Computed values

Formula  System  Method  Remark  Result
O vacancy with added NH near the interface of amorphous SiO2 on amorphous InGaZnO4  distance from interface 2 into the amorphous InGaZnO4: 0.7 Å  HSE06  one site in one model  net spin moment, q = +2 0.00 μ_B
interstitial C near the interface of SiO2 on 4H-SiC(11-20)  4.6 Å into the amorphous SiO2 from interface 2, bonded to 1 O + 1 Si at charge +2, bonded to 1 O + 2 Si at charge -2  HSE06  one site in one model  net spin moment, q = -2 0.00 μ_B; shortest bond distance from the C atom, to a neighbouring O, charge state -2 1.464 Å; intrinsic atomic orbital (IAO) partial charge of C in charge state -2 -0.88 e